DFT results

When kesterite Cu₂ZnSiS₄ is calculated with WC, the Hill shear modulus is 35.49 GPa, the VRH Young's modulus is 94.80 GPa, the elastic stiffness constant C11 is 126.7 GPa, the elastic stiffness constant C12 is 80.62 GPa and the elastic stiffness constant C13 is 81.16 GPa.
We ran r2SCAN+D3(BJ)-ATM on C₂Cl₃N [P2₁/c] (at a pressure of 1.5 GPa) and found that its volume per atom is 18.7 Å^3/atom.
When LaTaO₄ [P4̄m2] is calculated with PBE0@PBE, the calculated minimum direct band gap is 5.196 eV.
When Sr₂RuCuZn₆ [C2/m] is calculated with HSE12s, the volume per atom is 21.5 Å^3/atom.
We ran DD-RSH-CAM on C5H6N2O5 [P-1] (at 1 GPa) and found that its calculated minimum direct band gap is 5.280 eV.
When W2Mn3Au [P63/mmc] is calculated with MACE-MPA-0 (machine-learned potential), the Hill shear modulus is 78.29 GPa, the VRH Young's modulus is 213.3 GPa, the elastic stiffness constant C11 is 388.5 GPa, the elastic stiffness constant C12 is 217.5 GPa, the elastic stiffness constant C13 is 194.1 GPa and the elastic stiffness constant C33 is 348.0 GPa.
When PdCo3SiGe3 [Cm] (-2.4% biaxial strain in the (100) plane) is calculated with r2SCAN+rVV10, the electronic density of states near the Fermi level (within about 0.2 eV) is 0.456 states/eV per atom, the energy difference ΔE with respect to the unstrained lattice is 10.65 meV atom⁻¹ and the average in-plane normal stress (+ tensile, − compressive) is -5.631 GPa.
When ordered Cd₀.₂₅Zn₀.₇₅Se₀.₇₅Te₀.₂₅ [R3m] is calculated with Stillinger-Weber (force field), the K0 is 66 GPa.
When PbAg₂GeS₃Se [P2₁] is calculated with PET-OMat-S (machine-learned potential), the volume per atom is 24.5 Å^3/atom.
When TaCu [Cmme] (lattice fixed to that of TaAu) is calculated with DFT (r2SCAN), the electronic density of states near the Fermi level (within about 0.2 eV) is 0.807 states/eV per atom, the average Fermi velocity is 4.278 10⁵ m/s, the Hill shear modulus is 16.55 GPa, the VRH Young's modulus is 44.42 GPa, the VRH Poisson's ratio is 0.342 and the longitudinal acoustic velocity (polycrystalline average) is 2.447 km/s.
When VPt₃Se₆Te₂ [P3m1] (uniaxial strain ∥ [112̄0]: +2%) is calculated with r2SCAN+D3(BJ) (remark: doubtful: the cells may differ in a second way, such as a distortion that only some of them made, so their differences needn't come from the stated change), the electronic density of states near the Fermi level (within about 0.4 eV) is 0.344 states/eV per atom.
When Fe₄PtPd₃ [P4/mmm] is calculated with HISS, the calculated electronic band gap is 0.00 eV.
When Cd₄GeSTe₄ [I4mm] is calculated with hybrid DFT (HSE06), the calculated electronic band gap is 0.00 eV.
When Sr2SH2 [P-3m1] is calculated with vdW-DF-cx, the elastic stiffness constant C13 is 27.16 GPa, the elastic stiffness constant C33 is 79.92 GPa, the elastic stiffness constant C44 is 32.50 GPa, the VRH Poisson's ratio is 0.226, the longitudinal acoustic velocity (polycrystalline average) is 4.942 km/s and the polycrystalline transverse sound velocity is 2.942 km/s.
When ZrFeRhTl [F-43m] is calculated with SCAN, the electronic density of states near the Fermi level (within about 0.2 eV) is 0.314 states/eV per atom and the average Fermi velocity is 2.021 10⁵ m/s.
We ran rVV10 on ordered VPtSe₂.₅Te₁.₅ [P3m1] and found that its volume per atom is 23.8 Å^3/atom.